DFT results

(010) β-Ga2O3 hydroxylated to 5.8 bridging and 5.8 terminal OH/nm², surface O atom (bonded to H and Ga, and to Zr of the adsorbate; accepting an H bond from O; 0.5 Å below the adsorbate-free surface's top heavy atom) beside the adsorbed product of the step O-H* + ZrCp(NMe2)3 → O-Zr(C5H5)(NMe2)2* + HNMe2, coverage 0.73 per nm² by r2SCAN+rVV10 (remark: the product may have lower forms) → r(O-H) 0.96 angstrom, r(O-Ga) 2.05 angstrom, r(O_surf–Zr_ads) 2.29 angstrom, d(H···A) of the H-bond accepted from O 1.43 angstrom